First-principles data

| Formula | Symmetry | Case | Method | Remark | Result |
|---|---|---|---|---|---|
| cubic Co3Ir | Pm-3m | - | PBEsol | - | Poisson's ratio (Voigt–Reuss–Hill average) 0.223; polycrystalline P-wave velocity 5.614 km s⁻¹; polycrystalline transverse sound velocity 3.351 km s⁻¹; θD from the mean sound velocity 494.0 K |
| trigonal CoI2 | P-3m1 | sheet, 1L nanosheet | MACE-MPA-0 (machine-learned potential) | doubtful: it includes the strain energy of another functional's geometry | ΔHf -0.16 eV atom⁻¹ |
| rhombohedral InAlO3 | R32 | - | HSE06@PBE | - | computed maximum gap around the Fermi energy 4.161 eV; computed energy separation between the highest filled and lowest empty states 4.161 eV |
| TaMoN2 | P63/mmc | - | PBE | - | unit-cell parameter a 2.911 angstrom; c 11.50 angstrom; ρ_calc 12.01 g cm⁻³; average nearest-neighbour interatomic distance 2.205 angstrom; shortest interatomic contact 2.199 angstrom |
| rhombohedral ordered Ge0.75Si0.25 | R-3m | - | PBEsol | - | unit-cell parameter a 3.965 angstrom; c 38.82 angstrom; ρ_calc 4.637 g cm⁻³; average nearest-neighbour interatomic distance 2.420 angstrom; smallest separation between two non-hydrogen atoms 2.402 angstrom |
| 2H-Ag | - | - | PBE | - | electronic DOS in a window of about ±0.2 eV centered on the Fermi energy 0.293 states/eV per atom |
| cubic AlP(110) | - | 11.7 Å thick | PBE+D3 | doubtful: it includes the strain energy of another functional's geometry | specific surface energy 1.10 J/m2 |
| AlGaN2 | Cm | neutral Ga vacancy, under -1% of biaxial strain in the (11-20) plane, 32-atom cell | AM05 | - | total magnetization of the cell 3 μB; maximum spin magnetic moment on a single atom 0.609 μB |